Calculated properties

r2SCAN meta-GGA predicts that Zr5AlSi2N in C2/c has a magnetization M of 0.00 μB/atom.
r2SCAN meta-GGA predicts that Bi2Ti2O7 in Ima2 has a magnetization M of 0.00 μB/atom.
r2SCAN meta-GGA predicts that CeHfGeO<sub>6</sub> in P312, trigonal has a magnetization M of 0.00 μB/atom.
r2SCAN+rVV10 gives LiHoSe2 in R-3m (remark: 4f moments left out) a magnetization M of 0.00 μB/atom.
r2SCAN+rVV10 predicts that LiNbIrGa in F-43m, cubic has a magnetization M of 0.00 μB/atom.
r2SCAN meta-GGA gives A-type Dy<sub>2</sub>O<sub>3</sub> (remark: 4f moments left out) a magnetization M of 0.00 μB/atom.
r2SCAN meta-GGA gives LaS in P6<sub>3</sub>/mmc, hexagonal a magnetization M of 0.00 μB/atom.
r2SCAN meta-GGA predicts that Ge<sub>4</sub>MoReN<sub>8</sub> in Pmma, orthorhombic has a magnetization M of 0.00 μB/atom.
r2SCAN+rVV10 gives Mo<sub>3</sub>Si<sub>4</sub>O<sub>8</sub>S<sub>6</sub> in P-62m, hexagonal a magnetization M of 0.00 μB/atom.
r2SCAN meta-GGA gives RaPo in P6<sub>3</sub>/mmc, hexagonal a magnetization M of 0.00 μB/atom.
r2SCAN+rVV10 gives Cs3RbPb2Ge2 in C2 a magnetization M of 0.00 μB/atom.
DFT (PBEsol) predicts that Zr<sub>8</sub>Ta<sub>3</sub>SbO<sub>26</sub> in Pnc2, orthorhombic has a magnetization M of 0.00 μB/atom.
r2SCAN+rVV10 gives HfOS in P2<sub>1</sub>3, cubic a magnetization M of 0.00 μB/atom.
DFT (PBEsol) gives FeRh<sub>3</sub>Ga<sub>4</sub> in Im-3m, cubic a magnetization M of 0.00 μB/atom.
r2SCAN meta-GGA predicts that LuBiO<sub>3</sub> in R3c, rhombohedral has a magnetization M of 0.00 μB/atom.
r2SCAN meta-GGA gives PbPt<sub>6</sub>O<sub>8</sub> in Pm-3, cubic a magnetization M of 0.00 μB/atom.
r2SCAN meta-GGA gives RbNi<sub>2</sub>F<sub>6</sub> in Fd-3m, cubic a magnetization M of 0.33 μB/atom.
r2SCAN meta-GGA gives Ca<sub>2</sub>Sn in I4/mmm, tetragonal a magnetization M of 0.00 μB/atom.
r2SCAN+rVV10 predicts that TeO<sub>2</sub> in Cmc2<sub>1</sub>, orthorhombic has a magnetization M of 0.00 μB/atom.
HSEsol gives Mg5Ga6O14 in P-1 a magnetization M of 0.00 μB/atom.
r2SCAN+U predicts that HoCu3CrTi3O12 in #1 (remark: 4f moments left out) has a magnetization M of 0.00 μB/atom.
r2SCAN meta-GGA predicts that Tl<sub>2</sub>BiSb in Fm-3m, cubic has a magnetization M of 0.00 μB/atom.
r2SCAN+U gives Mo2O4(P2O7) in Pc a magnetization M of 0.00 μB/atom.
r2SCAN+rVV10 gives Sc<sub>3</sub>Au<sub>3</sub>Sb<sub>4</sub> in I-43d, cubic a magnetization M of 0.00 μB/atom.
r2SCAN meta-GGA predicts that Cs<sub>4</sub>Cu<sub>10</sub>Au<sub>5</sub> in P4/n, tetragonal has a magnetization M of 0.00 μB/atom.
r2SCAN meta-GGA predicts that ScAlTiO<sub>5</sub> in Amm2, orthorhombic has a magnetization M of 0.00 μB/atom.
r2SCAN meta-GGA gives BaLaTi<sub>2</sub>O<sub>5</sub>N in P1, triclinic a magnetization M of 0.00 μB/atom.
vdW-DF3-opt2 gives La<sub>2</sub>Ge<sub>3</sub>Te<sub>5</sub>Se<sub>5</sub> in Pmn2<sub>1</sub>, orthorhombic a magnetization M of 0.00 μB/atom.
r2SCAN meta-GGA gives LiScGe in P-62m, hexagonal a magnetization M of 0.00 μB/atom.
r2SCAN meta-GGA gives CdSb<sub>2</sub> in I4<sub>1</sub>22, tetragonal a magnetization M of 0.00 μB/atom.
r2SCAN+rVV10 gives SrSnSe<sub>2</sub> in R-3m, rhombohedral a magnetization M of 0.00 μB/atom.
r2SCAN meta-GGA predicts that Ca<sub>3</sub>Ta<sub>4</sub>N<sub>8</sub> in R-3m, rhombohedral has a magnetization M of 0.00 μB/atom.